DFT results

Formula & Symmetry & Theory & Isochoric specific heat capacity (298 K) [kJ/(kg K)] \\
\hline
Mg3MnO4 & Pmmm & r2SCAN+U & 0.803 \\
Ba2Sc2O5 & #62 & DFT (r2SCAN) & 0.421 \\